Computed values

With GGA-PBE, we obtain for Sc2CoNi (Fm-3m) a net spin moment of 0.0 μB/atom.